Computed values

| Compound | Space group | Functional | Lattice constant a [Å] | Lattice constant c [Å] |
|---|---|---|---|---|
| HfZr2N3 (hafnium zirconium nitride) | P-3m1, trigonal | PBEsol | 3.204 | 7.866 |